Computed values

We ran HSE06 ΔSCF on r2SCAN+rVV10 geometries on a Hf atom (in C8H25HfN4; bonded to 4 N, and to O and N of the surface) of reacted Hf(NMe2)4 (turned into C8H25HfN4 (with H from the slab, on N and O)) on aminated monoclinic HfO2(001), with 3.8 bridging NH2 and 3.8 bridging OH per nm² (coverage 0.95 per nm²) (remark: its lab check passed, but had no case like this; the surface is metastable, as it has a lower form; its calibration, in a metal, may not carry over; other products may be lower; less sure for a transition metal in a compound) and found that its Hf 4f7/2 binding energy (referenced to the vacuum level of the adsorbate-free surface, calibrated to one measured line) is 20.00 eV.